{"formula": "Tl3Y(BO3)2", "sg": "#164", "xc": "r²SCAN", "calculated least direct gap [eV]": 2.86, "calculated band gap with spin-orbit coupling [eV]": 2.41}
{"formula": "K3Ga3As4", "sg": "#52", "xc": "HSE06", "calculated least direct gap [eV]": 1.78, "calculated band gap with spin-orbit coupling [eV]": 1.70}
{"formula": "KBeInF4", "sg": "P21/m", "xc": "r2SCAN+rVV10", "calculated least direct gap [eV]": 1.45}
{"formula": "C6H4BF3N2Se", "sg": "#2", "xc": "r2SCAN+rVV10", "calculated least direct gap [eV]": 2.15}
{"formula": "Pb2SnS2Cl2", "sg": "#12", "xc": "HSE06", "calculated least direct gap [eV]": 1.81, "calculated band gap with spin-orbit coupling [eV]": 1.52, "calculated least direct gap with spin-orbit coupling [eV]": 1.67}
{"formula": "Am2Zr2O7", "sg": "#227", "xc": "HSE06", "calculated least direct gap [eV]": 2.95}
{"formula": "FeGa2GeO6", "sg": "#15", "xc": "HSE06", "calculated least direct gap [eV]": 1.38}
{"formula": "C16H11ClN2O4", "sg": "#2", "xc": "HSE06", "calculated least direct gap [eV]": 3.13, "calculated band gap with spin-orbit coupling [eV]": 3.09}